{"compound": "Ba₄AuAg₂", "space_group": "C2/m", "method": "r2SCAN+SOC", "calculated band gap E_g [eV]": 0.00}
{"compound": "V₂Pd₃ (100) surface", "space_group": "Cmcm", "system": "thickness t = 13.5 Å", "method": "DFT (PBEsol)", "electronic density of states near the Fermi level (within about 0.2 eV) [states/eV per atom]": 1.192, "spin polarization around the Fermi energy [%]": 15.87, "largest atomic spin magnetic moment [μ_B]": 1.282}
{"compound": "MgTaRuCo", "space_group": "F4̄3m", "system": "neutral Co-on-Mg antisite defect, 32-atom supercell", "method": "PBEsol+DMFT", "largest persistent d-electron local moment in the paramagnet [μ_B]": 1.635, "largest instantaneous d-shell moment m_inst [μ_B]": 1.903}
{"compound": "BiSb₅Se₃Te₆", "space_group": "P3m1", "system": "neutral Se-on-Te antisite defect (site 5 of 6), 45-atom supercell, referenced to the pure elements", "method": "MS-B86bl", "remark": "doubtful: it includes the strain energy of another functional's geometry", "E_f [eV]": -0.08}
{"compound": "B11 TiAu", "space_group": "P4/nmm", "system": "Cu substitutional on Ti, site fraction 1/16", "method": "DFT (PBEsol)", "electronic density of states near the Fermi level (within about 0.4 eV) [states/eV per atom]": 0.706}
{"compound": "Nb3B2", "space_group": "P4/mbm", "method": "BLYP", "electronic density of states near the Fermi level (within about 0.4 eV) [states/eV per atom]": 0.324}
{"compound": "CoPt₂", "space_group": "P6̄2m", "system": "Au substitutional on Pt (12-fold site), site fraction 1/18", "method": "DFT (r2SCAN)", "energy of substitution [eV]": 0.57}
{"compound": "Sb₂STe₂", "space_group": "P2/m", "system": "2D sheet, 1 monolayer", "method": "rev-vdW-DF2", "remark": "doubtful: differences from other cells or methods may come from unequal k-meshes, smearings or other settings", "cleavage energy E_cl [J/m²]": 0.33}
{"compound": "La₂AuZn₄Al₃", "space_group": "P4̄m2", "system": "Cd substitutional on Al (5-fold site), site fraction 1/12", "method": "DFT (r2SCAN)", "electronic density of states near the Fermi level (within about 0.4 eV) [states/eV per atom]": 0.463}
{"compound": "PtAg3Zn4", "space_group": "P4/mmm", "system": "(110) surface, 10.2 Å film", "method": "DFT (LDA)", "remark": "doubtful", "electronic density of states near the Fermi level (within about 0.2 eV) [states/eV per atom]": 0.372}
{"compound": "IrPdSi₂ (010) surface", "space_group": "P2₁/m", "system": "thickness t = 5.3 Å", "method": "DFT (PBEsol)", "work function φ [eV]": 4.92}
{"compound": "Sc₃S₄", "space_group": "P1̄", "system": "Se substitutional on S (4-fold site), site fraction 1/16", "method": "hybrid DFT (HSE06)", "electronic density of states near the Fermi level (within about 0.4 eV) [states/eV per atom]": 0.241}
{"compound": "Na4HF3", "space_group": "Pm-3m", "system": "Ca substituting for Na (next to 4 F and 2 H), 1 in 16", "method": "hybrid DFT (HSE06)", "remark": "doubtful", "net spin magnetisation per cell [μ_B]": 0.250, "largest atomic spin magnetic moment [μ_B]": 0.015}
{"compound": "Ni3Ga2Al", "space_group": "P-3m1", "system": "Si substituting for Ga, 1 in 12", "method": "AM05", "remark": "doubtful: it includes the strain energy of another functional's geometry", "energy of substitution [eV]": -0.39}
{"compound": "Ag₂CdSiSe₄", "space_group": "I4̄2m", "system": "Cu substitutional on Cd, site fraction 1/4", "method": "BEEF-vdW", "energy of substitution [eV]": 1.22}
{"compound": "SbTeCl", "system": "neutral Te-on-Cl antisite defect in a sheet, 36-atom supercell, referenced to the pure elements", "method": "DFT (PBEsol)", "E_f [eV]": 1.94}